First-principles data

Formula  Space group  Theory  Result  measured
Rh$_{4}$LaSi$_{6}$  P$\bar{6}$m2, No. 187  r2SCAN  net magnetic moment μ 0.0 μ_B/atom  -
ZnCu$_{2}$Pd$_{3}$  P$\bar{3}$m1, No. 164  r2SCAN  resistivity ρ at 300 K 3 μΩ cm  -
OsSc$_{2}$B$_{2}$  Immm, No. 71  r2SCAN  volume per atom 13 Å^3/atom  -
fcc gallium  -  r²SCAN+rVV10  ρ 6.60 g/cm³; cohesive energy per atom 2.91 eV/atom; density of states at the Fermi level 0.398 per eV per atom  Ga (Cmce): cohesive energy 277 kJ/mol, or 2.87 eV per atom (heat of sublimation); Ga (face-centred orthorhombic, Cmce): density 5.91 g/cm³ (293 K)
ZnLiBO$_{3}$  C2/c, No. 15  HSE06  theoretical lowest direct bandgap 5.93 eV; ρ 3.59 g/cm³; E$_{compound}$ − E$_{competing}$ phases -6 meV/atom  -
AlAuScLi  F$\bar{4}$3m, No. 216  r2SCAN  net magnetic moment μ 0.0 μ_B/atom  -
CeCs$_{2}$F$_{6}$  Fm$\bar{3}$m, No. 225  PBEsol  volume per atom 23 Å^3/atom  -
InPd$_{4}$RhSe  P4/mmm, No. 123  r2SCAN  ρ 10.50 g/cm³; cohesive energy per atom 4.17 eV/atom; density of states at the Fermi level 0.285 per eV per atom  -